{"formula": "H-terminated Ge(100)-(2×1) (one H per dimer atom)", "case": "etch step (*Ge)2(*GeH)GeF + HF(g) → (*Ge)2GeF2 + *GeH2 (HF breaking the Ge-Ge dimer bond), cell area 1.28 nm²", "xc": "r2SCAN+rVV10", "length of the new germanium–fluorine bond in the reaction product [angstrom]": 1.75, "length of the new germanium–hydrogen bond in the reaction product [angstrom]": 1.53}